Al3 In1 P4 (#215), substitutional Pd on the Al site, chemically ordered alloy, growth conditions giving the lowest formation energy, Δμ(Pd) = -0.79 eV, Δμ(Al) = -1.14 eV with respect to elemental Pd and Al by r2SCAN with HSE06 band edges (remark: an unsure finite-size correction; not checked against measurements) → defect formation energy ΔHD,q (q = -3, EF = EV) 7.99 eV
silicon carbodiimide nitride (Si2CN4) (#41), substitutional Cd on the C site, μi = μi(pure element) for every species by hybrid DFT (HSE06) (remark: not checked against measurements) → defect formation energy ΔHD,q (q = 0, EF = EV) 3.75 eV, defect formation energy ΔHD,q (q = -2, EF = EV) 10.68 eV
indium nitride (InN), substitutional Se on the N site, growth conditions Δμ_Se = -1.36 eV and Δμ_N = -0.2 eV, measured from the elemental solids or gases by r2SCAN with HSE06 band edges + a hydrogenic model with r2SCAN's band mass (remark: an unsure finite-size correction; not converged with the cell's size; not checked against measurements) → defect formation energy ΔHD,q (q = 0, EF = EV) 0.29 eV
orthorhombic strontium bismuth tantalate (#36), F at an interstitial site, dopant-favourable growth limit, μ_F − μ_F(elemental) = -3.27 eV by r2SCAN with HSE06 band edges (remark: a lower state may be missing; not checked against measurements) → defect formation energy ΔHD,q (q = 0, EF = EV) 2.52 eV, defect formation energy ΔHD,q (q = -1, EF = EV) 3.79 eV, ΔHf (EF = E_VBM + Eg/2) 1.91 eV
ceria (CeO2) (#225), Au at an interstitial site, dopant-favourable growth limit, μ_Au − μ_Au(elemental) = 0 eV by r2SCAN with HSE06 band edges (remark: a lower state may be missing; not checked against measurements) → defect formation energy ΔHD,q (q = +3, EF = EV) -0.55 eV, defect formation energy ΔHD,q (q = +2, EF = EV) 1.14 eV, defect formation energy ΔHD,q (q = +1, EF = EV) 2.73 eV, ΔHf (EF = E_VBM + Eg/2) 4.54 eV
Al1 Ga3 P4 (#215), Ru at an interstitial site, ordered alloy, under the most favorable growth conditions for the defect, Δμ_Ru = -0.7 eV relative to the elemental phase by r2SCAN with HSE06 band edges (remark: a lower state may be missing; not checked against measurements) → defect formation energy ΔHD,q (q = +2, EF = EV) 1.87 eV, defect formation energy ΔHD,q (q = +1, EF = EV) 2.50 eV, defect formation energy ΔHD,q (q = 0, EF = EV) 3.55 eV, defect formation energy ΔHD,q (q = -1, EF = EV) 5.46 eV, defect formation energy ΔHD,q (q = -2, EF = EV) 7.39 eV, ΔHf (EF = E_VBM + Eg/2) 3.55 eV
ferroelectric LiNbO3 (R3c), Hf on Nb's site, in the growth that favours it most, with chemical potentials relative to the elements of -9.21 eV for Hf and -7.72 eV for Nb by r2SCAN with HSE06 band edges (remark: not checked against measurements) → defect formation energy ΔHD,q (q = +1, EF = EV) 0.88 eV
boron carbide (B4C) (#8), Mn at an interstitial site, μi = μi(pure element) for every species by hybrid DFT (HSE06) (remark: a lower state may be missing; a hybrid suits this metal reservoir poorly; not checked against measurements) → defect formation energy ΔHD,q (q = -2, EF = EV) 10.56 eV